r²SCAN+rVV10 run on magnesium tin nitride [P-4m2] finished: shear modulus G = 66 GPa, Young's modulus = 171 GPa
r²SCAN+rVV10 run on InGaF6 [R-3] finished: effective mass of electrons = 0.51 mₑ
r²SCAN run on Mg14CdZnO16 [P4/mmm] finished: density ρ = 4.17 g/cm3, energy relative to competing phases = 37 meV per atom, E_coh = 4.99 eV per atom
r²SCAN run on Sc4Te3Se [Cmmm] finished: B_0 = 71 GPa
r²SCAN+rVV10 run on Ge2P2Se6 [R-3] finished: volume = 25.0 Å^3/atom
r²SCAN run on RbY4Ge5 [Cmcm] finished: energy relative to competing phases = 39 meV per atom, electronic DOS g(E_F) = 0.50 per eV per atom
r²SCAN run on Co4Si3P [R3] finished: net magnetization = 0.00 μ_B/atom
HSE run on Ge3SiO8 [P21/c] finished: calculated minimum direct band gap = 4.44 eV